the aqueous In–O cleavage intermediate of InF2(H2O)-OIn(OH)2(H2O) (cluster model for In2O3) with H3PO4 as the attacking reagent (3 further explicit waters, etchant at 1 mol/L, a path on which the metal first binds the new group; at this point: with the bond whole and a new group other than water on the metal) was studied in ωB97M-V/SMD//B3LYP-D4, where its Wiberg bond order (WBO) of the indium–oxygen bond to the leaving group equals 0.36, its IAO atomic charge at the In centre equals 1.62 e and its IAO charge on the leaving O equals -0.89 e.
the first intermediate in the aqueous cleavage of the In-O bond of In(OH)2(H2O)-OSi(OH)3 (a cluster model of a silicate of In) by HCl (3 further explicit waters, etchant at 1 mol/L, its parts already together, a path on which the metal first binds the new group; at this point: with the bond whole and a new group other than water on the metal) was studied in ωB97M-V/SMD//B3LYP-D4, where its Wiberg bond order (WBO) of the indium–oxygen bond to the leaving group equals 0.41, its IAO atomic charge at the In centre equals 1.45 e, its IAO charge on the leaving O equals -1.05 e and its In–Cl Wiberg index for the newly created bond equals 0.66.
Within ωB97M-V/SMD//B3LYP-D4, the intermediate in the aqueous cleavage of the In-O bond of In(OH)2(H2O)-OGa(OH)2(H2O) (a cluster model of an oxide of In, Ga, Zn or Sn, such as IGZO or ITO) by H3PO4 (3 further explicit waters, etchant at 1 mol/L, a path on which the metal first binds the new group; at this point: with the bond whole and a new group other than water on the metal) is found to have a Wiberg bond order (WBO) of the indium–oxygen bond to the leaving group of 0.32, an IAO atomic charge at the In centre of 1.59 e and an IAO charge on the leaving O of -0.85 e.